Calculated properties

## CsRbCd$_2$Sb$_2$ in No. 99
PBEsol results
elastic constant C33: 26.05 GPa
elastic constant C44: 6.66 GPa
Poisson's ratio (Hill average): 0.279
longitudinal speed of sound in a polycrystal: 2.484 km/s
transverse speed of sound in a polycrystal: 1.376 km/s
elastic Debye temperature: 140.2 K